Simulation summary

band alignment in G0W0 (on r²SCAN's bands) run on (110)-oriented Mg3 Te4 Zn1 surface in P-43m, against: water finished: E_vac − E_CBM (G_0W_0) = 3.49 eV, conduction-band margin for H₂ generation at pH 7 from one-shot GW = 0.53 eV, E(O2/H2O) − E_VBM (G0W0, pH 7) = 1.72 eV, lower of the G0W0 driving forces for HER and OER on the most stable facet at pH 7 = 0.53 eV
G0W0@r²SCAN, with the vacuum from r²SCAN run on Ba3SrTi4O12 in I4mm, (310) surface (remark: a learned potential puts a cut that couldn't be used 0.13 J/m² lower) finished: E_vac − E_CBM (G_0W_0) = 2.95 eV, G0W0 ionization potential of the most stable surface = 6.50 eV
G0W0@r²SCAN, with the vacuum from r²SCAN run on Na2Th8(CN2)5N8 in I4/mmm, (1015) surface (remark: the crystal distorts in a learned potential) finished: E_vac − E_CBM (G_0W_0) = 2.19 eV, G0W0 ionization potential of the most stable surface = 4.49 eV